TiZrLaNaO<sub>6</sub> (#10)
functional: HSEsol
remark: doubtful: it includes the strain energy of another functional's geometry
ΔE<sub>mix</sub> vs. Cmmm NaLaTi<sub>2</sub>O<sub>6</sub> and Cmmm NaLaZr<sub>2</sub>O<sub>6</sub>: 18.55 meV/atom